DFT-r2SCAN gives Ti3GeN (Cmcm) a density of states within about 0.4 eV of the Fermi energy of 0.518 states/eV per atom.
optB86b-vdW predicts that Zn substituting for Co in PtCoY2C (P4/mmm) (1 of 6 replaced) has a density of states within about 0.4 eV of the Fermi energy of 0.506 states/eV per atom.